Calculated properties

## am-InGaZnO4 with a surface OH concentration of 6.9 per nm², N atom (bonded to 3 C, and to Zn of the surface) of intact adsorbed (3-dimethylaminopropyl)dimethylindium, at a coverage of 0.86/nm²
r2SCAN+rVV10 results
remark: one small patch, and a learned potential made the glass; the surface is metastable, as it has a lower form; partly dissociated, with a bond stretched by over 18%; a bond of the surface opens
smallest bond length d(N–C): 1.48 Å
maximum N–C bond length: 1.50 Å
r(N_ads–Zn_surf): 2.14 Å
vertical distance above the highest heavy atom of the adsorbate-free surface: 0.8 Å

## H-terminated Ge(100)-(2×1) (one H per dimer atom), N atom (in C6H18N3Ti; bonded to 2 C and Ti; one of 3 alike) of the adsorbed product of the step Ge-H* + Ti(NMe2)4 → Ge-Ti(NMe2)3* + HNMe2, at a coverage of 0.78/nm²
r2SCAN+rVV10 results
remark: the product may have lower forms
smallest bond length d(N–C): 1.44 Å
maximum N–C bond length: 1.45 Å
interatomic distance between bonded N and Ti atoms: 1.88 Å
vertical distance above the highest heavy atom of the adsorbate-free surface: 3.8 Å

## (0001) face of beta-Si3N4 bearing 6.0 NH2 and 6.0 NH species per square nanometre, N atom (in C6H18N3Zr; bonded to 2 C and Zr; one of 2 alike) of the adsorbed product of the step N-Zr(NEtMe)3* + NH3 → N-Zr(NH2)(NEtMe)2* + HNEtMe (earlier: Zr(NEtMe)4 binds at N-H and loses NEtMe as HNEtMe), at a coverage of 0.67/nm²
r2SCAN+rVV10 results
remark: the product may have lower forms
smallest bond length d(N–C): 1.44 Å
maximum N–C bond length: 1.45 Å
interatomic distance between bonded N and Zr atoms: 2.07 Å
vertical distance above the highest heavy atom of the adsorbate-free surface: 3.0 Å